{"compound": "tetragonal MgZn2S3", "space_group": "I-4m2, no. 119", "method": "evGW0@r²SCAN", "calculated band gap [eV]": 4.16}
{"compound": "YAP (YAlO3)", "system": "ε_[100] = +1.2%, uniaxial", "method": "HSE", "calculated band gap [eV]": 7.36}